Formula  Symmetry  Functional  Result
AgCuAsS4  I-4  DFT (r2SCAN)  average Bader volume of Ag 20.8 Å^3; average Bader volume of Cu 13.4 Å^3; average Bader volume of As 14.4 Å^3; average Bader volume of S 27.3 Å^3
Ba2CeAg5S6  C2/m  DFT (r2SCAN)  average Bader volume of Ag 20.2 Å^3; average Bader volume of Ba 26.3 Å^3; average Bader volume of Ce 20.1 Å^3; average Bader volume of S 26.6 Å^3
Ba2Cu3RhF12  R-3m  r2SCAN+U  average Bader volume of Ba 23.6 Å^3; average Bader volume of Cu 13.1 Å^3; average Bader volume of Rh 11.8 Å^3; average Bader volume of F 13.6 Å^3
MgRhCuAu  F-43m  DFT (r2SCAN)  average Bader volume of Mg 5.0 Å^3; average Bader volume of Rh 19.4 Å^3; average Bader volume of Cu 11.7 Å^3; average Bader volume of Au 21.8 Å^3
La3Ni2PtZn3  P-62m  DFT (r2SCAN)  average Bader volume of La 22.2 Å^3; average Bader volume of Ni 20.3 Å^3; average Bader volume of Pt 24.5 Å^3; average Bader volume of Zn 17.4 Å^3
SrSnSi  C2/m  DFT (r2SCAN)  average Bader volume of Sr 21.1 Å^3; average Bader volume of Sn 37.2 Å^3; average Bader volume of Si 28.5 Å^3
AgF2  Cmce  r2SCAN+rVV10  average Bader volume of Ag 15.2 Å^3; average Bader volume of F 12.8 Å^3
La2Y2O  P4/mmm  r2SCAN+rVV10  average Bader volume of La 31.2 Å^3; average Bader volume of Y 28.3 Å^3; average Bader volume of O 13.4 Å^3